First-principles data

CuAu-ordered GaAs0.5P0.5 in P-4m2
functional: r2SCAN+rVV10
formation energy: -0.47 eV/atom

orthorhombic SrFe2S3 in Pmc2_1
functional: DFT (r2SCAN)
formation energy: -1.15 eV/atom

BeZrN2 in P3m1
functional: DFT (r2SCAN)
formation energy: -1.37 eV/atom

triclinic zinc pyrophosphate (Zn2P2O7) in P1
functional: hybrid DFT (HSE06)
formation energy: -2.10 eV/atom
measured: Zn2P2O7 (C2/c): formation enthalpy -600 kcal/mol, or -2.365 eV/atom (single crystal, 298.15 K)

Mg5Al6O14 in C2/m
functional: DFT (r2SCAN)
formation energy: -3.16 eV/atom

hexagonal nickel selenide
functional: DFT (r2SCAN)
formation energy: -0.36 eV/atom
measured: NiSe (phase not stated): formation enthalpy -74.9 kJ/mol (298 K)

monoclinic YBi7Au8O24 in Pm
functional: DFT (r2SCAN)
formation energy: -0.92 eV/atom

trigonal KZnGaAl2P4 in P3m1
functional: DFT (PBEsol)
formation energy: -0.47 eV/atom